Simulation summary

Bi$_2$S$_3$ (space group #166) / HSE06+SOC / intrinsic S at room temperature (DOS scattering model): -858 uV/K / intrinsic S at T = 600 K (DOS scattering model): -499 uV/K / intrinsic S at T = 900 K (DOS scattering model): -353 uV/K
ordered Mg$_{0.25}$Cd$_{0.75}$Te (space group #121) / r2SCAN+SOC / intrinsic S at T = 900 K (DOS scattering model): -793 uV/K
Ta$_4$Ir$_5$Sb$_5$ (space group #82) / r2SCAN+SOC (remark: The undoped crystal's own electrons and holes change the coefficient by 10 μV/K or more up to 10¹⁸ per cm³ at 900 K, and the second set's often at heavier doping and lower temperature too. Those values hang on the gap, and on giving electrons and holes the same relaxation time. HSE06 gives these bands a gap of 1.53 eV) / intrinsic S at T = 600 K (DOS scattering model): -778 uV/K / intrinsic S at T = 900 K (DOS scattering model): -536 uV/K
Nb2FePdSn2 (space group I-42d) / HSE06+SOC / intrinsic S at T = 600 K (DOS scattering model): -468 uV/K / intrinsic S at T = 900 K (DOS scattering model): -315 uV/K